DFT results

We ran r2SCAN+rVV10 on P4/mmm TaRu(110) on I-4 Ni3P(101), fit 2 and found that its separation work is 4.54 J m-2, its shortest nearest-neighbour distance across the interface is 2.29 angstrom and its ΔΦ (film relative to the substrate) is -0.314 eV.
When a bcc Mo (110)/tetragonal MgF₂ (100) stack is calculated with r2SCAN+rVV10 (remark: this method failed a lab check: work of separation), the separation work is 0.884 J m-2.